Within HSE06 hybrid DFT, interstitial-type O defect near the boundary of non-crystalline ZrO₂ on non-crystalline Al₂O₃ (d = 5.3 Å into a-ZrO₂ (interface 1), coordination 1 O + 2 Zr for charge +2 and 3 Zr for charge -2) (remark: one site in one model; its depth differs with its charge; this method missed its lab check) is found to have a Fermi-contact term A_iso for O-17, atom of highest spin density, q = -1 of -86.7 MHz.
Within HSE06 hybrid DFT, interstitial O near the interface of amorphous Al2O3 on amorphous In3GaZn2O8 (2.3 Å into the amorphous Al2O3 from interface 1, bonded to 2 O at charge +2, bonded to 1 Al + 1 In + 1 Zn at charge -2) (remark: one site in one model; its depth differs with its charge; this method missed its lab check) is found to have a Fermi-contact term A_iso for O-17, atom of highest spin density, q = +1 of -52.3 MHz.